DFT results

formula & symmetry & method & Hill-averaged shear modulus G$_{H}$ [GPa] & E$_{Hill}$ [GPa] & elastic constant C$_{11}$ [GPa] & elastic constant C$_{12}$ [GPa] & elastic constant C$_{13}$ [GPa] & elastic constant C$_{33}$ [GPa] \\
\hline
BaSrNBr & R3m, rhombohedral & PET-MAD-S 1.6 (machine-learned potential) & 24.43 & 61.62 & 75.33 & 26.25 & 25.75 & 81.51 \\